According to hybrid DFT (HSE06), a Si interstitial in β-CSi (3C polytype, charge +2, spin 1, about C3v symmetry, nucleus: C with 4 Si at 1.82 to 1.90 Å, 3.66 Å from the atom with the most spin, mean of 9 alike) (remark: the ground state is unsure; the cell is far too small for this state) has an isotropic ¹³C hyperfine coupling a of 12.6 MHz, an axial ¹³C hyperfine coupling b (A∥ = a + 2b) of 0.06 MHz, a net spin on the atom (in its Voronoi cell) of 0.007 electrons, a net s spin on the atom (in its PAW sphere) of 0.003 electrons and a net p spin on the atom (in its PAW sphere) of -0.002 electrons.
At the hybrid DFT (HSE06) level, an In substitutional in diamond (C) (charge +1, spin 1, about C3v symmetry, nucleus: C with 4 C at 1.50 to 1.57 Å, 1.5 Å from the atom with the most spin, mean of 6 alike) shows an isotropic ¹³C hyperfine coupling a of -6.28 MHz, an axial ¹³C hyperfine coupling b (A∥ = a + 2b) of 1.54 MHz, a net spin on the atom (in its Voronoi cell) of 0.017 electrons, a net s spin on the atom (in its PAW sphere) of -0.002 electrons and a net p spin on the atom (in its PAW sphere) of 0.007 electrons.